Calculated properties

[r2SCAN+SOC] Zr-Co-Ag compound Zr₂CoAg [P4/mmm]: magnetocrystalline anisotropy K = 0.059 MJ/m³, magnetic anisotropy energy (MAE) = 0.027 meV per magnetic atom
[r2SCAN+SOC] Nb-Mo-Mn compound Nb₂MoMn [Pmma]: magnetocrystalline anisotropy K = 0.52 MJ/m³, magnetic anisotropy energy (MAE) = 0.21 meV per magnetic atom
[r2SCAN+SOC] ordered Zr₀.₂Ti₀.₈Mn [P4/mmm]: magnetocrystalline anisotropy K = 0.046 MJ/m³, magnetic anisotropy energy (MAE) = 0.0087 meV per magnetic atom, μ₀H_K = 0.21 T, magnetic hardness parameter = 0.43, theoretical maximum energy product = 58 kJ/m³
[r2SCAN+SOC] NbV3Mn4 [Pmmm]: magnetocrystalline anisotropy K = 0.088 MJ/m³, magnetic anisotropy energy (MAE) = 0.0087 meV per magnetic atom
[r2SCAN+SOC] Co-Ni-Rh compound Co₂Ni₅Rh₄ [C2/m]: magnetocrystalline anisotropy K = 1.73 MJ/m³, magnetic anisotropy energy (MAE) = 0.20 meV per magnetic atom, μ₀H_K = 4.2 T, magnetic hardness parameter = 1.43, theoretical maximum energy product = 212 kJ/m³
[r2SCAN+SOC] C2H7GdO8S [P-1]: magnetocrystalline anisotropy K = 0.047 MJ/m³, magnetic anisotropy energy (MAE) = 0.051 meV per magnetic atom
[r2SCAN+SOC] calcium zinc iridium oxide (CaZn₂IrO₆) [C2/c]: magnetocrystalline anisotropy K = 1.53 MJ/m³, magnetic anisotropy energy (MAE) = 1.2 meV per magnetic atom
[r2SCAN+SOC] iron silicide (Fe₁₃Si₃) [Amm2]: magnetocrystalline anisotropy K = 0.0084 MJ/m³, magnetic anisotropy energy (MAE) = 0.0007 meV per magnetic atom
[r2SCAN+SOC] Ti-Co-Au compound Ti₅Co₄Au [P4/mmm]: magnetocrystalline anisotropy K = 0.82 MJ/m³, magnetic anisotropy energy (MAE) = 0.18 meV per magnetic atom, μ₀H_K = 5.6 T, magnetic hardness parameter = 2.74, theoretical maximum energy product = 27 kJ/m³
[r2SCAN+SOC] Sc-Cr-Fe compound Sc₂CrFe₃ [P6₃/mmc]: magnetocrystalline anisotropy K = 0.32 MJ/m³, magnetic anisotropy energy (MAE) = 0.045 meV per magnetic atom, μ₀H_K = 2.2 T, magnetic hardness parameter = 1.75, theoretical maximum energy product = 26 kJ/m³
[r2SCAN+SOC] Sc-Fe-Ru compound ScFeRu [Imma]: magnetocrystalline anisotropy K = 1.22 MJ/m³, magnetic anisotropy energy (MAE) = 0.36 meV per magnetic atom, μ₀H_K = 4.9 T, magnetic hardness parameter = 1.97, theoretical maximum energy product = 79 kJ/m³
[r2SCAN+SOC] Rb2CuFeSe4 [Fddd]: magnetocrystalline anisotropy K = 0.86 MJ/m³, magnetic anisotropy energy (MAE) = 1.2 meV per magnetic atom
[r2SCAN+SOC] Fe-Ni-Rh compound Fe₂Ni₃Rh [Cmmm]: magnetocrystalline anisotropy K = 0.059 MJ/m³, magnetic anisotropy energy (MAE) = 0.0051 meV per magnetic atom
[r2SCAN+SOC] Sc-Ti-Nb compound ScTi₂Nb [P4/mmm]: magnetocrystalline anisotropy K = -0.14 MJ/m³
[r2SCAN+SOC] MgMnRh2 [P4/mmm]: magnetocrystalline anisotropy K = -0.37 MJ/m³, magnetic anisotropy energy (MAE) = -0.13 meV per magnetic atom
[r2SCAN+SOC] VFe2Pd6 [C2/m]: magnetocrystalline anisotropy K = 0.49 MJ/m³, magnetic anisotropy energy (MAE) = 0.13 meV per magnetic atom, μ₀H_K = 2.6 T, magnetic hardness parameter = 1.64, theoretical maximum energy product = 45 kJ/m³